[r2SCAN+rVV10] Tl3SbCl6 (P21/c): mean Bader basin volume (Tl) = 31.0 Å³, mean Bader basin volume (Sb) = 18.3 Å³, mean Bader basin volume (Cl) = 32.0 Å³
[r2SCAN+rVV10] C30H40Br2O2S2 (P-1, triclinic): mean Bader basin volume (C) = 9.2 Å³, mean Bader basin volume (H) = 6.8 Å³, mean Bader basin volume (O) = 13.8 Å³, mean Bader basin volume (S) = 23.8 Å³, mean Bader basin volume (Br) = 36.8 Å³
[r2SCAN+rVV10] YGdBr6 (C2, monoclinic): mean Bader basin volume (Gd) = 16.9 Å³, mean Bader basin volume (Y) = 14.6 Å³, mean Bader basin volume (Br) = 40.5 Å³
[r2SCAN] Na3Sc3TiS8 (R-3m): mean Bader basin volume (Na) = 9.1 Å³, mean Bader basin volume (Sc) = 10.0 Å³, mean Bader basin volume (Ti) = 9.0 Å³, mean Bader basin volume (S) = 30.7 Å³
[r2SCAN] Ho2Si2O7 (P-1): mean Bader basin volume (Ho) = 12.8 Å³, mean Bader basin volume (Si) = 2.8 Å³, mean Bader basin volume (O) = 14.0 Å³
[r2SCAN+U] Ce2Na4Cl9 (P-3c1, trigonal): mean Bader basin volume (Na) = 9.5 Å³, mean Bader basin volume (Ce) = 22.3 Å³, mean Bader basin volume (Cl) = 36.3 Å³
[r2SCAN+rVV10] NbSe2S (P21/m, monoclinic): mean Bader basin volume (Nb) = 12.6 Å³, mean Bader basin volume (Se) = 24.2 Å³, mean Bader basin volume (S) = 20.4 Å³
[r2SCAN] Rh3SrSb2 (C2/m, monoclinic): mean Bader basin volume (Sr) = 17.7 Å³, mean Bader basin volume (Rh) = 19.9 Å³, mean Bader basin volume (Sb) = 21.8 Å³
[r2SCAN+rVV10] K6I5Br (C2/m): mean Bader basin volume (K) = 22.8 Å³, mean Bader basin volume (I) = 62.1 Å³, mean Bader basin volume (Br) = 51.4 Å³
[r2SCAN+U] IrCuCa2O6 (P-1, triclinic): mean Bader basin volume (Ca) = 11.2 Å³, mean Bader basin volume (Cu) = 9.1 Å³, mean Bader basin volume (Ir) = 10.5 Å³, mean Bader basin volume (O) = 12.2 Å³
[r2SCAN] ZrTa2Nb6 (C2/m): mean Bader basin volume (Zr) = 15.6 Å³, mean Bader basin volume (Ta) = 20.2 Å³, mean Bader basin volume (Nb) = 18.4 Å³
[r2SCAN] Sc2BiP (R-3m): mean Bader basin volume (Sc) = 11.6 Å³, mean Bader basin volume (Bi) = 37.4 Å³, mean Bader basin volume (P) = 29.6 Å³